{"formula": "hydrolytic cleavage by H3O⁺(aq) of the Si–O bond in Si(OH)3-OH", "case": "2 further explicit waters, etchant at 1 mol/L, associative path", "xc": "ωB97M-V/SMD//B3LYP-D4", "remark": "this method missed its lab check; the change with temperature is unreliable; probably too high, as the hydronium must stay beside the bond", "overall free-energy barrier ΔG‡ (80 °C, largest climb from the reactants or any earlier minimum) [kJ/mol]": 65.7, "decadic logarithm of the Eyring–Polanyi rate per bond in s⁻¹ at 80 °C with etchant at 1 mol dm⁻³": 3.2, "overall free-energy barrier ΔG‡ (160 °C, largest climb from the reactants or any earlier minimum) [kJ/mol]": 78.7, "decadic logarithm of the Eyring–Polanyi rate per bond in s⁻¹ at 160 °C with etchant at 1 mol dm⁻³": 3.5}
{"formula": "SiI3OCH(CH3)2 adsorbed on Si/Ti-terminated Ti5Si3(0001)", "xc": "r²SCAN+rVV10//rev-vdW-DF2", "remark": "the same calculation in rev-vdW-DF2 missed its lab check; run without spin, with rev-vdW-DF2's change with spin added; the program warned about an electronic state; an adsorbate has partly split", "surface binding energy of the adsorbate, E_b (negative if bound) [eV]": -3.31, "E_form relative to CH4, H2O, SiH4, HI and H2 gases [eV]": -4.03}
{"formula": "amorphous multicomponent oxide with In, Ga and Zn cations in a mole ratio of 2:1:2", "case": "O atom (bonded to 2 In and 1 Zn; 2.96 Å from the defect) at an O vacancy (charge +2; the missing O was bonded to 3 In and 1 Zn; nearest metals Zn at 2.0 Å, In at 2.2 Å, In at 2.6 Å, Zn at 2.8 Å and In at 3.2 Å)", "xc": "HSE06 on r²SCAN geometries", "remark": "such values missed their lab check; a learned potential made the glass", "C_Q (e²qQ/h) of ¹⁷O [MHz]": 4.01}
{"formula": "HfSiO4", "sg": "I41/amd", "case": "La on Hf's site next to a vacancy of O, charge +2, spin 1/2, about C1 symmetry, nucleus: Hf with 8 O at 2.04 to 2.29 Å, 2.1 Å from the atom with the most spin", "xc": "r²SCAN on HSE06 geometries", "remark": "the defect's images may have set the spin's place", "net unpaired spin inside the atomic Voronoi polyhedron [electrons]": -0.011}
{"formula": "Zn on Ga's site with added H near the interface of Al2O3 on cation-terminated In0.5Ga0.5As(001)", "case": "3.4 Å into the In0.5Ga0.5As from interface 1, the upper cation-terminated (001) face of In0.5Ga0.5As against Al2O3", "xc": "HISS", "remark": "one site in one model; not checked against measurements", "binding energy with respect to free atomic hydrogen (positive if favorable) for a Fermi level at the In0.5Ga0.5As valence band edge [eV]": 2.56, "BE w.r.t. free H atom (positive = bound, midgap E_F in In0.5Ga0.5As) [eV]": 2.14, "H binding energy E_b (free-atom reference, positive if bound, E_F at the In0.5Ga0.5As CBM) [eV]": 1.72}
{"formula": "SiH4 adsorbed on Rh(111) precovered with 11.9 F per nm²", "case": "1.01 nm² cell", "xc": "rev-vdW-DF2", "remark": "it may split as it lands", "Bader net charge Q_ads [e]": 0.38, "adsorption-induced work function shift Δφ [eV]": -0.93, "top harmonic vibrational frequency of the adsorbed species [cm-1]": 2249}
{"formula": "W(NtBu)2(NMe2)2 adsorbed on a free monolayer of WSe2", "case": "coverage 0.66 per nm², intact", "xc": "r²SCAN+rVV10", "sum of the net atomic Bader charges over the adsorbate [e]": -0.02, "adsorption-induced vacuum level shift [eV]": -0.19}
{"formula": "CH3 on Me-amd-precovered Ru(0001) (3.1 Me-amd/nm²)", "case": "1.59 nm² cell, Me-amd: N,N'-dimethylacetamidinate", "xc": "optB88-vdW//rev-vdW-DF2", "remark": "the same calculation in rev-vdW-DF2 missed its lab check on clean surfaces", "surface binding energy of the adsorbate, E_b (negative if bound) [eV]": -1.72}
{"formula": "HCOOH* dissociation to CHOH* + O* on CH2CHCH2/Ir(111) with 2.9 CH2CHCH2 species/nm²", "case": "1.03 nm² cell", "xc": "optB88-vdW//rev-vdW-DF2", "remark": "not checked against measurements", "reaction energy at infinite separation of the adsorbed species [eV]": 0.31}
{"formula": "breaking of the Si-Ge bond in a cluster model of SiGe, Si(GeH3)2(OH)-GeH3, by HF with H3O⁺ participation in the aqueous phase", "case": "3 further explicit waters, etchant at 1 mol/L, its parts already together, associative path", "xc": "PBE0-D3(BJ)/SMD//B3LYP-D4", "remark": "this method missed its lab check; in ωB97M-V/SMD it lies below a neighboring minimum, so is no barrier from that side", "free energy at 25 °C of the third activated complex (2 hydrogen transfers) with the separated reactants taken as zero [kJ/mol]": 83.6}
{"formula": "GaAs(110) with 1 ML of OH on Ga and 1 ML of H on As (1 ML = one per top-layer atom of that element)", "case": "Ti atom (in Cl3Ti; bonded to 3 Cl, and to O of the surface) of the adsorbed product of the step O-H* + TiCl4 → O-TiCl3* + HCl, coverage 0.74 per nm²", "xc": "r²SCAN on r²SCAN+rVV10 geometries", "remark": "the surface is metastable, as it has a lower form; the product may have lower forms", "ground-state q_Bader(Ti) [e]": 2.06}
{"formula": "β-Ga2O3", "sg": "C2/m, No. 12", "case": "V_O–N_O pair, on the O site with 3 Ga neighbours at a mean 1.91 Å and the O site with 4 Ga neighbours at a mean 2.01 Å, net spin 1 μB at charge 0 and 0 μB at charge -1, in a metastable form at charge -1", "xc": "HISS", "remark": "one charge is never the lowest (negative U); such barriers missed their lab check, and real ones can be far lower", "E_b,n (classical, CC diagram, q = 0 before capture) [eV]": 0.00, "Marcus barrier for conduction-band electron capture by the 0 charge state [eV]": 0.00}
{"formula": "substitutional Hf on the Mo site in the Mo(110)/amorphous Al2O3/Mo(110) stack with 6.2 extra O atoms per nm²", "case": "in the electrode's outer plane at interface 1, at a site bonded to 6 Mo + 3 O, 8.9×10¹³ per cm²", "xc": "GGA-PBEsol", "remark": "one site in one model; not checked against measurements", "formation energy at the electrode's Fermi level (against hcp Hf and bcc Mo) [eV]": -2.57}
{"formula": "non-crystalline Ga-Zn oxide of metal composition Ga:Zn = 2:1", "case": "Zn atom (bonded to 3 O; 3.69 Å from the defect) at interstitial H (charge -1; as a hydroxyl; nearest metals Ga at 2.4 Å, Ga at 2.6 Å, Ga at 2.8 Å, Ga at 2.9 Å and Ga at 3.1 Å)", "xc": "r²SCAN", "remark": "such values missed their lab check; a learned potential made the glass; metals trap two of the electrons", "electric quadrupole interaction constant C_Q(⁶⁷Zn) [MHz]": 50.4, "quadrupolar asymmetry parameter η_Q": 0.40}
{"formula": "Pt/1T-PtS2 monolayer (single adatom)", "xc": "r²SCAN+rVV10", "shortest interatomic distance to S at the equilibrium adsorption site (lowest in energy) [Å]": 2.22, "adsorption height at the most stable site, measured from the clean surface's topmost atom [Å]": 1.47, "atoms-in-molecules (AIM) charge at the lowest-energy site [e]": 0.08, "absolute value of the Hirshfeld-projected spin moment on the adatom, most stable site [μB]": 0.00}
{"formula": "pristine (111) facet of Ni", "case": "ordered monolayer of the phosphonic acid C12H24F3O3P (R-PO(OH)2 → RPO3H* + ½ H2, R = 12,12,12-trifluorododecyl)", "xc": "BEEF-vdW on rev-vdW-DF2 geometries", "remark": "this kind of calculation missed its lab check", "grafting density giving the lowest per-molecule energy (of 3.21, 3.85 and 4.81) [molecules/nm²]": 3.21}
{"formula": "monoclinic HfO2", "sg": "P21/c", "case": "Sr on Hf's site next to Ta on Hf's site, charge -2, spin 1/2, about C1 symmetry, nucleus: Hf with 7 O at 2.04 to 2.25 Å, 3.54 Å from the atom with the most spin", "xc": "HSE", "remark": "hardly checked against measurements for such a metal; the isotropic part lacks core polarization", "isotropic component of the ¹⁷⁷Hf hyperfine tensor [MHz]": 6.38, "dipolar ¹⁷⁷Hf hyperfine coupling constant T (A∥ = a_iso + 2T) [MHz]": -0.25}
{"formula": "gas-phase dissociative ionization e⁻ + LaCl2(OtBu) → LaCl2⁺ + OtBu + 2 e⁻", "xc": "ωB97M-V//ωB97X-D3(BJ)", "remark": "not checked against measurements", "thermodynamic threshold energy at 0 K [eV]": 11.02}
{"formula": "monoclinic ZrO2", "sg": "P21/c", "case": "C on O's site next to Cl on O's site, charge 0, spin 1/2, on the O site with 4 Zr at a mean 2.21 Å and the O site with 3 Zr at a mean 2.09 Å, about C1 symmetry", "xc": "r²SCAN on HSE06 geometries", "remark": "this charge is never the stable one", "spin population summed over all C atoms [electrons]": 0.65, "spin population summed over all Cl atoms [electrons]": 0.09, "spin population summed over all O atoms [electrons]": 0.10, "spin population summed over all Zr atoms [electrons]": 0.15}
{"formula": "interstitial hydrogen in amorphous indium tin oxide (In:Sn = 5:1)", "case": "mean over samples, Fermi level at the conduction band minimum, against ½H2", "xc": "HSE06 (relaxed in HSE06)", "remark": "a learned potential made the glass; not checked against measurements", "formation energy E^f[X^q] of the lowest-energy site, q = +1 [eV]": -1.74, "formation energy of the charge -1 defect at its most stable site, with only hydrides counted in the -1 state [eV]": 1.10}
{"formula": "pristine GaN(10-10)", "case": "etch step *NH2 + *NH → *N + NH3(g) (NH3 forming from NH2 and a neighbouring NH; once the site has reacted with 3 HBr), 0.99 nm² cell", "xc": "HSE06-D3(BJ)//r²SCAN+rVV10", "remark": "not checked against measurements; other bonds change too; the initial surface may have a lower form", "reaction energy (to the separated products, at the best site found) [eV]": 3.38}
{"formula": "hydroxylated α-cristobalite SiO2(101) (single silanols, 4.9 OH/nm²)", "case": "band of the Mo-N stretch of NH2 bonded to Mo (mixed with the motion of the slab's own bonds; one mode per cell) at the reacting site after the step O-MoOCl3* + NH3 → O-MoOCl2(NH2)* + HCl (earlier: MoOCl4 binds at O-H and loses Cl as HCl), 1.6 nm² cell", "xc": "rev-vdW-DF2", "remark": "not checked against measurements; the product may have lower forms; less sure, as it couples to atoms that were held", "per-cell infrared absorption intensity for light polarized normal to the surface [km/mol]": 0.0}
{"formula": "H at an O vacancy site in amorphous In Ga oxide with In and Ga in the atomic ratio 1:1", "case": "mean over sites", "xc": "HSE06 (relaxed in HSE06) + transition-state theory with r²SCAN prefactors", "remark": "a learned potential made the glass; not checked against measurements; in r2SCAN it would probably ionise first at some sites", "log10 of the hop rate (s⁻¹) for the lowest-barrier H jump between metal atoms, charge state +1, 100 °C": -7.0, "log10 of the hop rate (s⁻¹) for the lowest-barrier H jump between metal atoms, charge state +1, 250 °C": -1.2}
{"formula": "As2Se3", "sg": "C2/m", "case": "K on As's site, on the 4i site with 3 Se neighbours at a mean 2.47 Å", "xc": "DD-RSH-CAM", "remark": "a further charge may be stable; this method missed its lab check", "highest stable charge state [e]": 0.00, "lower limit of the stable charge states [e]": -2}